Calculated properties

## Mg4NF5 (C2/m)
r2SCAN shifted to the HSE06 gap results
zero-frequency electronic refractive index: 1.52
optical permittivity ε_opt: 2.33
real part of the complex refractive index at 589 nm: 1.54
birefringence Δn at long wavelengths: 0.023
birefringence at a wavelength of 589 nm: 0.026
Abbe value: 48

## Fe5Sn(PO4)6 (R3)
r2SCAN+U results
NN P–O separation: 1.51 angstrom
NN Fe–O separation: 1.91 angstrom
NN Sn–O separation: 1.98 angstrom

## C15H14N4O4 (P-1)
hybrid DFT (HSE06) results
calculated direct gap Eg^dir: 2.61 eV
calculated Eg^SOC: 2.56 eV

## K2BaPuBr8 (P2/m)
r2SCAN+U results
net magnetic moment μ: 0.33 Bohr magnetons per atom

## rock-salt CaTe (Fm-3m)
r2SCAN+rVV10 results
mean Bader atomic volume of calcium: 14.8 Å³
mean Bader atomic volume of tellurium: 49.2 Å³

## ZnSc6S4 (Cmcm)
DFT (r2SCAN) results
real part of the relative permittivity at 633 nm: -6.0
imaginary part of the dielectric constant at a wavelength of 633 nm: 11

## ordered NbTe0.5Se1.5 (P3m1)
r2SCAN+rVV10 results
B0: 42 GPa

## CsK2In3Br6 (C2/m)
r2SCAN+rVV10 results
5p orbital population per In atom (occupied states): 0.9
4p orbital population per Br atom (occupied states): 5.5
bromine 4p band centre (filled states only, valence band top at zero): -2.10 eV

## V4ZnC3 (P63/mmc)
DFT (r2SCAN) results
spectral extent of optical hyperbolicity: 0.00 eV
mean interband ε″ (800–2500 nm): 45

## LiPb2YTe4 (P2/m)
r2SCAN+rVV10 results
conduction-band density-of-states effective mass: 1.4 m0
NC (300 K): 4e+19 cm⁻³
energy separation to the next conduction band: 0.53 eV
mh*: 0.26 m0
effective hole mass for density of states calculations: 0.24 m0
effective density of states in the valence band at 300 K: 2.9e+18 cm⁻³

## Rb2(H3PO4)(SeO4) (Pc)
r2SCAN+SOC results
valence-band spin splitting: 0.00 meV
spin-splitting energy ΔE (CB): 0.00 meV

## Zr3PdPt2ZnAl2 (Amm2)
DFT (r2SCAN) results
principal component of the electric field gradient at the palladium site: 7.47 ×10²¹ V/m²
asymmetry parameter η of the Pd EFG tensor: 0.31
unsigned quadrupole coupling constant (QCC) of Pd: 119 MHz
maximum palladium nuclear quadrupole resonance (NQR) frequency: 35.1 MHz
principal component of the electric field gradient at the zinc site: 1.89 ×10²¹ V/m²
asymmetry parameter η of the Zn EFG tensor: 0.80